Simulation summary

r2SCAN + spin-orbit coupling gives tetragonal InNi2Zr2Sb (space group I-42d, tetragonal) (remark: The undoped crystal's own electrons and holes change the coefficient by 10 μV/K or more up to 10¹⁹ per cm³ at 600 K and up to 10²⁰ at 900 K, and the second set's often at heavier doping and lower temperature too. Those values, of which some even have their sign reversed, hang on the gap, and on giving electrons and holes the same relaxation time. HSE06 gives these bands a gap of 0.58 eV) a undoped Seebeck coefficient with scattering by density of states (300 K) of -898 μV/K, a undoped Seebeck coefficient with scattering by density of states (600 K) of -493 μV/K and a undoped Seebeck coefficient with scattering by density of states (900 K) of -357 μV/K.
r2SCAN + spin-orbit coupling gives half-Heusler TiPdSn (space group F-43m) (remark: The undoped crystal's own electrons and holes change the coefficient by 10 μV/K or more up to 10¹⁹ per cm³ at 600 K and up to 10²⁰ at 900 K, and the second set's often at heavier doping and lower temperature too. Those values, of which some even have their sign reversed, hang on the gap, and on giving electrons and holes the same relaxation time. HSE06 gives these bands a gap of 0.71 eV) a undoped Seebeck coefficient with scattering by density of states (300 K) of -327 μV/K, a undoped Seebeck coefficient with scattering by density of states (600 K) of -162 μV/K and a undoped Seebeck coefficient with scattering by density of states (900 K) of -81 μV/K.
r2SCAN + spin-orbit coupling gives hexagonal lead(II) selenide (space group P6_3mc, hexagonal) (remark: The undoped crystal's own electrons and holes change the coefficient by 10 μV/K or more up to 10¹⁸ per cm³ at 300 K, up to 10¹⁹ at 600 K and up to 10²⁰ at 900 K, and the second set's often at heavier doping and lower temperature too. Those values, of which some even have their sign reversed, hang on the gap, and on giving electrons and holes the same relaxation time. r2SCAN usually makes a gap too narrow. HSE06 gives these bands a gap of 0.11 eV) a undoped Seebeck coefficient with scattering by density of states (300 K) of 129 μV/K, a undoped Seebeck coefficient with scattering by density of states (600 K) of 52 μV/K and a undoped Seebeck coefficient with scattering by density of states (900 K) of 23 μV/K.
HSE06 + spin-orbit coupling predicts that Y2Se3 (space group Fddd) has a undoped Seebeck coefficient with scattering by density of states (900 K) of -398 μV/K.
r2SCAN + spin-orbit coupling gives RhAsO4 (space group I41md) (remark: The undoped crystal's own electrons and holes change the coefficient by 10 μV/K or more up to 10¹⁹ per cm³ at 300 K, up to 10²⁰ at 600 K and up to 10²¹ at 900 K, and the second set's often at heavier doping and lower temperature too. Those values, of which some even have their sign reversed, hang on the gap, and on giving electrons and holes the same relaxation time. r2SCAN usually makes a gap too narrow. HSE06 gives these bands a gap of 1.50 eV) a undoped Seebeck coefficient with scattering by density of states (300 K) of -463 μV/K, a undoped Seebeck coefficient with scattering by density of states (600 K) of -256 μV/K and a undoped Seebeck coefficient with scattering by density of states (900 K) of -187 μV/K.
HSE06 + spin-orbit coupling gives orthorhombic Pd2Sb (space group Cmc2_1, orthorhombic) a undoped Seebeck coefficient with scattering by density of states (300 K) of -6 μV/K, a undoped Seebeck coefficient with scattering by density of states (600 K) of -11 μV/K and a undoped Seebeck coefficient with scattering by density of states (900 K) of -15 μV/K.
r2SCAN + spin-orbit coupling gives NbSe2Br2 (space group P-1) (remark: The undoped crystal's own electrons and holes change the coefficient by 10 μV/K or more up to 10¹⁸ per cm³ at 900 K, and the second set's often at heavier doping and lower temperature too. Those values hang on the gap, and on giving electrons and holes the same relaxation time. r2SCAN usually makes a gap too narrow. HSE06 gives these bands a gap of 1.84 eV) a undoped Seebeck coefficient with scattering by density of states (600 K) of -442 μV/K and a undoped Seebeck coefficient with scattering by density of states (900 K) of -328 μV/K.
r2SCAN + spin-orbit coupling predicts that monoclinic PtSrGeO5 (space group C2/c, monoclinic) (remark: The undoped crystal's own electrons and holes change the coefficient by 10 μV/K or more up to 10¹⁹ per cm³ at 600 K and up to 10²⁰ at 900 K, and the second set's often at heavier doping and lower temperature too. Those values, of which some even have their sign reversed, hang on the gap, and on giving electrons and holes the same relaxation time. r2SCAN usually makes a gap too narrow. HSE06 gives these bands a gap of 1.90 eV) has a undoped Seebeck coefficient with scattering by density of states (600 K) of -470 μV/K and a undoped Seebeck coefficient with scattering by density of states (900 K) of -281 μV/K.
r2SCAN + spin-orbit coupling gives orthorhombic BiMgSr2Sb (space group Cmc2_1, orthorhombic) (remark: The undoped crystal's own electrons and holes change the coefficient by 10 μV/K or more up to 10¹⁸ per cm³ at 900 K, and the second set's often at heavier doping and lower temperature too. Those values hang on the gap, and on giving electrons and holes the same relaxation time. r2SCAN usually makes a gap too narrow. HSE06 gives these bands a gap of 0.88 eV) a undoped Seebeck coefficient with scattering by density of states (600 K) of -480 μV/K and a undoped Seebeck coefficient with scattering by density of states (900 K) of -345 μV/K.
r2SCAN + spin-orbit coupling gives monoclinic MgSb4Se7 (space group C2/m, monoclinic) (remark: The undoped crystal's own electrons and holes change the coefficient by 10 μV/K or more up to 10¹⁸ per cm³ at 600 K and up to 10¹⁹ at 900 K, and the second set's often at heavier doping and lower temperature too. Those values, of which some even have their sign reversed, hang on the gap, and on giving electrons and holes the same relaxation time. r2SCAN usually makes a gap too narrow. HSE06 gives these bands a gap of 0.58 eV) a undoped Seebeck coefficient with scattering by density of states (300 K) of -623 μV/K, a undoped Seebeck coefficient with scattering by density of states (600 K) of -346 μV/K and a undoped Seebeck coefficient with scattering by density of states (900 K) of -230 μV/K.
HSE06 + spin-orbit coupling predicts that trigonal Cd2CaP2 (space group P-3m1, trigonal) has a undoped Seebeck coefficient with scattering by density of states (900 K) of -852 μV/K.
r2SCAN + spin-orbit coupling predicts that monoclinic AgYCaSe3 (space group P2_1/m, monoclinic) (remark: The undoped crystal's own electrons and holes change the coefficient by 10 μV/K or more up to 10¹⁸ per cm³ at 900 K, and the second set's often at heavier doping and lower temperature too. Those values hang on the gap, and on giving electrons and holes the same relaxation time. r2SCAN usually makes a gap too narrow. HSE06 gives these bands a gap of 1.52 eV) has a undoped Seebeck coefficient with scattering by density of states (600 K) of -750 μV/K and a undoped Seebeck coefficient with scattering by density of states (900 K) of -527 μV/K.
HSE06 + spin-orbit coupling predicts that Ba5As2OS (space group Cmc21) has a undoped Seebeck coefficient with scattering by density of states (600 K) of -185 μV/K and a undoped Seebeck coefficient with scattering by density of states (900 K) of -213 μV/K.
r2SCAN + spin-orbit coupling gives monoclinic ScCuAs2O7 (space group C2, monoclinic) (remark: The undoped crystal's own electrons and holes change the coefficient by 10 μV/K or more up to 10¹⁹ per cm³ at 600 K and up to 10²⁰ at 900 K, and the second set's often at heavier doping and lower temperature too. Those values, of which some even have their sign reversed, hang on the gap, and on giving electrons and holes the same relaxation time. r2SCAN usually makes a gap too narrow. HSE06 gives these bands a gap of 2.11 eV; The holes are so heavy that they may hop rather than move in bands, which the calculation assumes) a undoped Seebeck coefficient with scattering by density of states (600 K) of -433 μV/K and a undoped Seebeck coefficient with scattering by density of states (900 K) of -286 μV/K.
HSE06 + spin-orbit coupling gives Ge5As2Te8 (space group P-3m1) a undoped Seebeck coefficient with scattering by density of states (300 K) of 267 μV/K, a undoped Seebeck coefficient with scattering by density of states (600 K) of 154 μV/K and a undoped Seebeck coefficient with scattering by density of states (900 K) of 102 μV/K.
r2SCAN + spin-orbit coupling predicts that monoclinic Ga2Ag2GeO6 (space group C2/m, monoclinic) has a undoped Seebeck coefficient with scattering by density of states (900 K) of -799 μV/K.